We ran HSE06 on HfSi3C4 (R3m) and found that its electron effective mass m* is 0.77 mₑ.